First-principles data

r2SCAN+rVV10 gives triclinic AuBrGaI3 [P1] a ΔE_hull of 36 meV per atom, a cohesive energy E_c of 2.53 eV/atom, a mass density of 5.41 g/cm^3 and a formation energy per atom including spin-orbit coupling of -0.396 eV/atom.
r2SCAN+rVV10 predicts that orthorhombic F4SW [Pca2_1] has a ΔE_hull of 46 meV per atom, a cohesive energy E_c of 4.87 eV/atom, a mass density of 4.68 g/cm^3 and a formation energy per atom including spin-orbit coupling of -2.356 eV/atom.